First-principles data

formula  space group  system  method  remark  result
wurtzite gallium nitride  No. 186  As replacing N complexed with Mn replacing Ga, most favourable atomic arrangement for each defect charge  DD-r2SCAN  not checked against measurements  algebraically smallest eigenvalue of Pij, the elastic dipole tensor, in the 0 charge state (positive if the crystal expands) 13.7 eV; P2 (q = 0), elastic dipole tensor eigenvalue with P1 ≤ P2 ≤ P3 (positive for expansion) 26.4 eV; largest eigenvalue of the defect force-dipole tensor at charge 0 (positive when the defect expands the lattice) 26.4 eV
sapphire (aluminum oxide)  -  Hf replacing Al complexed with an Al vacancy defect, most favourable atomic arrangement for each defect charge  HSE06  the supercell may bias an open shell's anisotropy; not checked against measurements  minimum principal component of the elastic dipole tensor, charge state -1, Fermi level at the valence band maximum (positive for expansion) 14.6 eV; middle principal elastic dipole moment at charge -1, Fermi level at VBM (sign convention: positive expands the crystal) 21.0 eV; maximum principal elastic dipole, charge -1, EF − E_VBM = 0 (positive for expansion) 28.2 eV
β-silicon carbide  -  Ag replacing Si, most favourable atomic arrangement for each defect charge  HSE06  the spin is unsure; not checked against measurements  minimum principal component of the elastic dipole tensor, charge state -1, Fermi level at the valence band maximum (positive for expansion) 10.6 eV; middle principal elastic dipole moment at charge -1, Fermi level at VBM (sign convention: positive expands the crystal) 10.6 eV; maximum principal elastic dipole, charge -1, EF − E_VBM = 0 (positive for expansion) 18.4 eV
monoclinic HfO2  P21/c  N on O's site next to Ta on Hf's site, in its lowest form at each charge  HSE06  the pair may not be bound; the supercell may bias an open shell's anisotropy; not checked against measurements  minimum principal component of the elastic dipole tensor, charge state +3, Fermi level at the valence band maximum (positive for expansion) -5.3 eV; middle principal elastic dipole moment at charge +3, Fermi level at VBM (sign convention: positive expands the crystal) 0.6 eV; maximum principal elastic dipole, charge +3, EF − E_VBM = 0 (positive for expansion) 9.6 eV